Simulation summary

crystal	symmetry	case	theory	formation energy E_f [eV]
rhombohedral Nb3C2	R-3c	neutral Nb self-interstitial, 40-atom supercell, C-rich conditions	r2SCAN meta-GGA	7.19